Simulation summary

r2SCAN meta-GGA run on Li2BaTa2O7 (space group #139) finished: CBM effective mass = 0.47 mₑ
r2SCAN meta-GGA run on NaSbO3 (space group Pm-3m) finished: CBM effective mass = 0.18 mₑ
r2SCAN meta-GGA run on Rb2RhInH6 (space group Fm-3m) finished: CBM effective mass = 0.36 mₑ
r2SCAN meta-GGA run on KYS2 (space group #166) finished: CBM effective mass = 0.59 mₑ
r2SCAN meta-GGA run on ordered Mg0.5Cd0.5O (space group #227) finished: CBM effective mass = 0.26 mₑ
r2SCAN meta-GGA run on GeSbAsO6 (space group #149) finished: CBM effective mass = 0.52 mₑ
r2SCAN meta-GGA run on ScGaO3 (space group #185) finished: CBM effective mass = 0.46 mₑ
r2SCAN+D4 run on LiBiO2 (space group #72) finished: CBM effective mass = 0.33 mₑ
r2SCAN+D4 run on Sb4Br3 (space group #147) finished: CBM effective mass = 0.54 mₑ
r2SCAN+rVV10 run on LiCrSn2Se6 (space group #12) finished: CBM effective mass = 0.75 mₑ
r2SCAN meta-GGA run on SbAs3Te6 (space group #156) finished: CBM effective mass = 0.12 mₑ
DFT (PBEsol) run on tellurium dioxide (space group #113) finished: CBM effective mass = 1.08 mₑ
r2SCAN meta-GGA run on PbGe3S4 (space group #6) finished: CBM effective mass = 0.26 mₑ
r2SCAN meta-GGA run on NaZnP (space group P4/nmm) finished: CBM effective mass = 0.28 mₑ
r2SCAN meta-GGA run on scandium oxychloride (space group #59) finished: CBM effective mass = 2.06 mₑ
r2SCAN meta-GGA run on Li4Sr3Si2N6 (space group #12) finished: CBM effective mass = 0.75 mₑ